We ran DFT (r2SCAN) on tetragonal MgNb$_2$N$_4$ (P4$_1$22) and found that its volume is 11.9 Å³ per atom.
When orthorhombic LuB$_3$O$_6$ (Pca2$_1$) is calculated with DFT (r2SCAN), the density is 6.01 g/cm³, the energy above competing phases is 52 meV/atom and the cohesive energy is 6.86 eV/atom.
When tetragonal ZrOS is calculated with DFT (r2SCAN), the shear modulus is 93 GPa and the Young's modulus is 238 GPa.
We ran r2SCAN+rVV10 on Cu3SnO4 (P-1) and found that its formation energy is -1.05 eV per atom.
We ran DFT (r2SCAN) on tetragonal Co$_3$IrPt$_2$ (P4/mmm) and found that its largest atomic moment is 2.24 μB, its magnetisation is 1.17 T, its size of the spin polarisation at Fermi level is 50 % and its lead of parallel spins over the best other order is 7 meV per magnetic atom.
We ran DFT (r2SCAN) on the (110) surface plane of tetragonal GaTiSbO$_6$ (P4$_2$nm) and found that its surface energy is 1.02 J/m².
When triclinic Ag$_3$NiNbO$_5$ (P$\bar{1}$) is calculated with r2SCAN+U, the density is 6.88 g/cm³ and the energy above competing phases is 20 meV/atom.
We ran hybrid DFT (HSE06) on monoclinic Na$_{10}$CaIn$_8$TiS$_{20}$ (P2/m) and found that its density is 3.70 g/cm³.
We ran DFT (r2SCAN) on cubic Mn$_4$Si$_3$ (I$\bar{4}$3d) and found that its density is 5.41 g/cm³, its energy above competing phases is 198 meV/atom, its cohesive energy is 4.01 eV/atom and its states at Fermi level is 0.51 per eV per atom.
We ran hybrid DFT (HSE06) on wurtzite BeSe and found that its computed band gap is 4.12 eV. Measurements on BeSe (adamantine, F-43m) find a band gap of 4.3 eV (300 K).
When orthorhombic Au$_2$SbI (Pmmn) is calculated with r2SCAN+rVV10, the magnetic moment is 0.00 μB per atom.
We ran hybrid DFT (HSE06) on tetragonal RaAcGe$_3$ (I$\bar{4}$2d) and found that its formation energy is -0.58 eV per atom.